Computed values

dissociation of adsorbed CHCHCCHCHO into adsorbed CHCHCCHCO and H on Cu(111) by optB88-vdW//rev-vdW-DF2 (remark: not checked against measurements) => reaction energy (each species adsorbed separately) 0.55 eV